Crystal, Symmetry, Case, Method, Remark, Energy of substitution [eV]
AgTa2Sb3, "P-4m2, tetragonal", "substitutional magnesium on the silver site (Mg(Ag)), 1 in 4", r2SCAN, doubtful: it includes the strain energy of another functional's geometry, -0.56
InAlN2, "P3m1, trigonal", "substitutional cadmium on the aluminum site (Cd(Al)), 1 in 9", PBEsol, -, 4.55
Pb2Sn4Se3Te3, "P2/m, monoclinic", "substitutional bismuth on the tin site (Bi(Sn)) (site 2 of 2), 1 in 8", r2SCAN, "doubtful: the cells may differ in a second way, such as a distortion that only some of them made, so their differences needn't come from the stated change", 0.69
SnGe3, "R3m, rhombohedral", "substitutional arsenic on the germanium site (As(Ge)) (next to 1 Ge and 3 Sn), 1 in 21", PBE+D3(BJ), doubtful: it includes the strain energy of another functional's geometry, 0.17
MgCd5Se5Te, "Cm, monoclinic", "substitutional antimony on the cadmium site (Sb(Cd)) (site 2 of 5), 1 in 15", r2SCAN+D3(BJ), doubtful: it includes the strain energy of another functional's geometry, 2.88
CuPt-ordered InGaAs2, -, "substitutional magnesium on the indium site (Mg(In)), 1 in 7", r2SCAN, doubtful, 0.10
Os, "P63/mmc, hexagonal", "substitutional platinum dopant (Pt(Os)), 1 in 36", PBE, -, 0.35
InGa4AlP6, "P3m1, trigonal", "substitutional iron on the gallium site (Fe(Ga)) (site 1 of 4), 1 in 12", PBEsol, -, 1.72
Zn2HgSeTe2, I-4m2, "Al substituting for Hg, 1 in 5", PBEsol, doubtful, 0.31
Mg5ZnO6, "P2/m, monoclinic", "substitutional aluminum on the zinc site (Al(Zn)), 1 in 4", PBE, -, -0.99
PdCd3, Pm-3m, "Fe substituting for Pd, 1 in 8", PBEsol, -, 1.98
InAlSb2, P-4m2, "Sn substituting for Sb, 1 in 16", PBEsol, -, 0.76
Ga6PAs5, "P3m1, trigonal", "substitutional silicon on the gallium site (Si(Ga)) (site 4 of 6), 1 in 18", PET-OMat-S+D3(BJ) (machine-learned potential), -, 1.08
Fe9Co7, "Pm-3m, cubic", "substitutional platinum on the iron site (Pt(Fe)) (next to 8 Fe), 1 in 18", SevenNet-0 (machine-learned potential), -, 0.26
Cd2ZrO4, "I41/amd, tetragonal", "substitutional nitrogen on the oxygen site (N(O)), 1 in 16", MACE-MPA-0 (machine-learned potential), -, 4.16
A15 Cr3Si, -, "substitutional titanium on the chromium site (Ti(Cr)), 1 in 24", LAK, doubtful: it includes the strain energy of another functional's geometry, -0.61
Sn2S2SeTe, "P3m1, trigonal", "substitutional antimony on the tellurium site (Sb(Te)), under +1% of biaxial strain in the (0001) plane (on the ordered crystal's own axes), 1 in 4", PET-OMat-S (machine-learned potential), doubtful: it includes the strain energy of another functional's geometry, 0.53
Si2CGe, "Pmm2, orthorhombic", "substitutional oxygen on the carbon site (O(C)), 1 in 8", vdW-DF-cx, doubtful: it includes the strain energy of another functional's geometry, -3.40
La6In2CO, "P4/mmm, tetragonal", "substitutional chlorine on the oxygen site (Cl(O)), 1 in 4", SevenNet-l3i5 (machine-learned potential), -, 2.50
Ti2InN MAX phase, -, "substitutional zinc on the indium site (Zn(In)), 1 in 8", PET-MAD-S 1.6 (machine-learned potential), -, 0.04
InGaS2, "P63mc, hexagonal", "substitutional cobalt on the indium site (Co(In)), 1 in 8", PBE+D3(BJ), -, 1.69
Ag3Li3Ga2, P-6m2, "Cd substituting for Ag, 1 in 9", MACE-MPA-0 (machine-learned potential), -, 0.04
Hf5Zr, "P-6m2, hexagonal", "substitutional tantalum on the hafnium site (Ta(Hf)) (site 2 of 3), 1 in 20", r2SCAN, doubtful: it includes the strain energy of another functional's geometry, 0.65
ScBi2SbTe6, -, "substitutional lead on the bismuth site (Pb(Bi)) (site 2 of 2) in a sheet, 1 in 4", PBEsol, doubtful, 0.23